Computed values

Within HSE06, TlCdFBr2 in P21/m (+0.5% biaxial strain in the (001) plane) is found to have a calculated lowest direct bandgap of 4.253 eV.
Within SCAN, B7P2As3Sb2 in R3m (remark: doubtful: it includes the strain energy of another functional's geometry) is found to have an E_form of 0.03 eV per atom.
Sr6ZrO8 in Fm-3m (P = 4 GPa) was studied in DD-RSH-CAM, where its calculated energy gap equals 6.99 eV.
Within r²SCAN, InGa6P7 in Imm2 (remark: without LO-TO splitting) is found to have a highest Γ-point phonon frequency of 388 cm-1.